Crystal  Symmetry  Case  Theory  Remark  Result
TaNbC  P-3m1  (11-20) in-plane biaxial strain of -1.5%  optB86b-vdW  doubtful  energy relative to the unstrained structure 9.440 meV/atom
Sr2MgReO6  Fm-3m  shear strain of +2.25% between the [001] and [110] directions  PET-OMat-S (machine-learned potential)  -  energy relative to the unstrained structure 1.485 meV/atom; shearing stress (τ) 1.672 GPa
Zn2SnSiO6  R3  shear strain of +2.25% between the [0001] and [1-100] directions  PBE  -  energy relative to the unstrained structure 1.377 meV/atom; shearing stress (τ) 1.907 GPa
Al4N3P  Pm  +1.5% equibiaxial strain in (001), other strain components zero  PBE  -  energy relative to the unstrained structure 5.862 meV/atom; direction-averaged in-plane stress σ_ip (positive for tension) 4.872 GPa
CrMnPGe  Cm  ε_[100] = -1%, uniaxial  MACE-MPA-0 (machine-learned potential)  doubtful: it relaxed to a cell whose proportions differ from the given one's by over 8%  energy relative to the unstrained structure 0.319 meV/atom; σ (uniaxial, tension positive) -0.825 GPa
TaMo2C3  P-6m2  +1.6% uniaxial strain along [0001]  PET-OMat-S (machine-learned potential)  -  energy relative to the unstrained structure 5.390 meV/atom; σ (uniaxial, tension positive) 9.860 GPa
MnFeB8  P2/m  ε_[001] = -1%, uniaxial  PET-OMat-S (machine-learned potential)  -  energy relative to the unstrained structure 1.562 meV/atom; σ (uniaxial, tension positive) -7.520 GPa
Sn3SeTe2  P-3m1  +2.4% equibiaxial strain in (0001), other strain components zero  PBEsol  -  energy relative to the unstrained structure 11.12 meV/atom; direction-averaged in-plane stress σ_ip (positive for tension) 2.401 GPa
ZrNbCN  R3m  (0001) in-plane biaxial strain of +2%  PET-OMat-S (machine-learned potential)  -  energy relative to the unstrained structure 14.05 meV/atom; direction-averaged in-plane stress σ_ip (positive for tension) 9.093 GPa
MnFeNi2  P4/mmm  -2% biaxial strain in the (001) plane  MEAM (force field)  -  energy relative to the unstrained structure 6.527 meV/atom; direction-averaged in-plane stress σ_ip (positive for tension) -4.588 GPa
3C-aluminum nitride  -  ε_[111] = -0.75%, uniaxial  PBE  -  energy relative to the unstrained structure 0.795 meV/atom; σ (uniaxial, tension positive) -3.107 GPa
ScInAl2O6  R3  -3% equibiaxial strain in (0001), other strain components zero  PET-OMAD-S (machine-learned potential)  -  energy relative to the unstrained structure 32.12 meV/atom; direction-averaged in-plane stress σ_ip (positive for tension) -18.40 GPa
ordered Cd0.6Hg0.4Se  I-4m2  -3.6% equibiaxial strain in (110), other strain components zero  PET-OMat-S (machine-learned potential)  -  energy relative to the unstrained structure 24.73 meV/atom; direction-averaged in-plane stress σ_ip (positive for tension) -3.941 GPa
Hg2Cd2S3Se  P3m1  -1.5% equibiaxial strain in (11-20), other strain components zero  r2SCAN  -  energy relative to the unstrained structure 5.279 meV/atom; direction-averaged in-plane stress σ_ip (positive for tension) -1.999 GPa
CsLaS2  R-3m  shear strain of +4.5% between the [0001] and [1-100] directions  PBE  -  energy relative to the unstrained structure 4.074 meV/atom; shearing stress (τ) 0.901 GPa
Mg2CdZnO4  P3m1  shear strain of +4.5% between the [1-100] and [0001] directions  PBEsol  -  energy relative to the unstrained structure 2.516 meV/atom; shearing stress (τ) 1.403 GPa
Zn3S2Se  P3m1  +2% equibiaxial strain in (0001), other strain components zero  PBEsol  -  energy relative to the unstrained structure 7.530 meV/atom; direction-averaged in-plane stress σ_ip (positive for tension) 3.236 GPa
alpha-Si3N4  P31c  +4.5% shear strain between [11-20] and [0001]  SevenNet-0 (machine-learned potential)  -  energy relative to the unstrained structure 7.742 meV/atom; shearing stress (τ) 5.141 GPa
ordered Sn1.5Ge1.5N4  R-3m  (0001) in-plane biaxial strain of +1.5%  PBEsol  -  energy relative to the unstrained structure 7.014 meV/atom; direction-averaged in-plane stress σ_ip (positive for tension) 6.538 GPa
Mg2AsI  R3m  (0001) in-plane biaxial strain of -3%  LDA  -  energy relative to the unstrained structure 16.00 meV/atom; direction-averaged in-plane stress σ_ip (positive for tension) -2.946 GPa
TaMo2Cu2Al6  Cm  (001) in-plane biaxial strain of +1.6%  PET-OMat-S (machine-learned potential)  -  energy relative to the unstrained structure 3.625 meV/atom; direction-averaged in-plane stress σ_ip (positive for tension) 2.405 GPa
BaAg2TiSe4  I222  (001) in-plane biaxial strain of -1%  PBEsol  -  energy relative to the unstrained structure 1.137 meV/atom; direction-averaged in-plane stress σ_ip (positive for tension) -0.650 GPa
NbP  I41md  +3% biaxial strain in the (110) plane  PBEsol  -  energy relative to the unstrained structure 36.98 meV/atom; direction-averaged in-plane stress σ_ip (positive for tension) 11.86 GPa
39R-silicon carbide  -  ε_[0001] = +1.5%, uniaxial  Tersoff (force field)  -  energy relative to the unstrained structure 3.786 meV/atom; σ (uniaxial, tension positive) 7.762 GPa